Simulation summary

- GeSb2Te4 (R3m, #160): AK13 calculated width of the largest electronic gap close to EF 0.245 eV, calculated E_LUMO − E_HOMO 0.245 eV
- titanite-type AlCaFO4Si: mBJ average electron effective mass 0.58 m_e